First-principles data

RPBE ΔSCF on r²SCAN+rVV10 geometries predicts that a Ga atom (bonded to 3 C, and to 2 Ru and Al of the surface) of intact adsorbed GaMe3 on clean RuAl(110) (adsorbed at an areal density of 1.00/nm²) (remark: its lab check passed, but had no case like this; its calibration, in a metal, may not carry over; at best metastable, as a reacted form is lower) has a Ga 2p3/2 BE (vs. EF, one-point calibration to experiment) of 1116.16 eV.
ωB97M-V//ωB97X-D3(BJ) predicts that gaseous YCp2⁻ (singlet, anion of: bis(cyclopentadienyl)yttrium) (remark: spin-contaminated) has a ΔE_elec(triplet − singlet) of 0.22 eV.
rev-vdW-DF2//r²SCAN+rVV10 gives the reaction Zn* + PEt3(g) → Zn(PEt3)* at a top Zn atom (originally bonded to 4 F and 1 O) on F-terminated wurtzite ZnO(10-10) with 11.9 F/nm² (1.34 nm² surface cell) (remark: not checked against measurements; a state may be metastable; the surface is metastable, as it has a lower form) a ΔE_rxn for the ligand-uptake step of -1.41 eV.
DFT (r2SCAN) predicts that the (11-23) twin boundary in WC-type MoP has a distance from the centre of the largest interstitial void to the nearest atomic nucleus of 2.15 Å.
DD-r²SCAN predicts that a Pt_Si center in alpha-quartz silica (spin state with total moment 1 μB for defect charge -3 and 0 μB for defect charge -4) (remark: one charge is never the lowest (negative U); an unsure charge correction; such values missed their lab check) has a vertical photoluminescence energy for electron capture at charge -3 of 0.18 eV, a vertical photoionization energy for electron emission from charge state -4 of 3.16 eV, a vertical PL energy, valence band hole captured by the defect at q = -4 of 7.42 eV and a vertical valence-band-to-defect transition energy, initial charge -3 of 10.40 eV.
HSE06+D3(BJ) gives Cl on S's site near the interface of amorphous HfO2 on monolayer MoS2 (within 1L MoS2, 1.3 Å away from interface no. 1) (remark: one site in one model; shallow levels aren't counted; includes a wider rearrangement of the stack; a broken-symmetry spin state; its depth differs with its charge) a stable charge q (EF at the ML MoS2 VBM) of 1 e and an energetically favored charge state for a Fermi energy at the bottom of the conduction band of single-layer MoS2 of -3 e.
TASK on r²SCAN geometries predicts that β-Ga2O3 (space group C2/m) doped with 6.3×10²⁰ cm⁻³ Sn substituting for 1.67% of the Ga (periodic supercell, dopant charge state q = 0, site next to 6 O, undoped r2SCAN cell parameters, site point group m, SOC not included) (remark: not checked against measurements) has an impurity scattering potential for electrons (rms matrix element times cell volume) at q = 0.56 Å⁻¹ and 0.92 eV from the conduction band edge of 130 eV Å³.
PBEsol on r²SCAN+rVV10 geometries predicts that a Pca2_1 ZrO2 (011) slab in vacuum (8 cation layers) (bulk P along [001], NH-substituted surfaces (3 O replaced per 38 Å² on each)) (remark: not checked against measurements; includes the effect of the field from its faces' net charge; it may have no barrier to the lower form; only metastable) has an area-normalized excess energy ΔE/2A (average of both faces, relative to the crystal and free NH3 and H2O at 0 K) of 2.732 J/m² and an E − E_ref (ref.: bulk monoclinic P21/c with isolated NH3 and H2O at 0 K) of 858.7 meV per cation.
PBE0-D3(BJ)//ωB97X-D3(BJ) predicts that gaseous PEt3 (name: triethylphosphine) (remark: not checked against measurements) has an adiabatic ionization energy of 7.30 eV.
CCSD(T)//ωB97X-D3(BJ) gives the gas-phase ion-pair formation e⁻ + HfCpF → HfCp⁺ + F⁻ + e⁻ (remark: not checked against measurements; a ground state's spin is unsure) an Eth (thermochemical, 0 K) of 9.61 eV.
B2GP-PLYP-D3(BJ)//ωB97X-D3(BJ) gives the gas-phase ion-pair formation e⁻ + In(CH2Ph)Cl2 → In(CH2Ph)Cl⁺ + Cl⁻ + e⁻ (remark: not checked against measurements) an Eth (thermochemical, 0 K) of 6.98 eV.
r²SCAN-D4//ωB97X-D3(BJ) predicts that the gas-phase dissociative electron attachment e⁻ + Ta(NEt)Cl3 → Ta(NEt)Cl2⁻ + Cl (remark: not checked against measurements) has an Eth (thermochemical, 0 K) of 3.70 eV.